Calculated properties

r2SCAN+U predicts that monoclinic FeNa3F6 (P21/c, monoclinic) has a n(Fe 3d) per atom summed over filled states of 5.5, an occupied Fe 3d band center relative to the valence band maximum of -4.92 eV, a n(F 2p) per atom summed over filled states of 5.7 and an occupied F 2p band center relative to the valence band maximum of -1.94 eV.